Calculated properties

Al3PSb2 (100) surface (Imm2), 6.3 Å film
functional: PBEsol
surface energy σ: 0.72 J m-2

Nb (Im-3m), (001) surface, 6.6 Å film
functional: rev-vdW-DF2
remark: doubtful: it includes the strain energy of another functional's geometry
surface energy σ: 2.85 J m-2
lab value: Nb (Im-3m): mean surface energy = 2.1 J/m² (high temperature, printed temperature unit doubtful)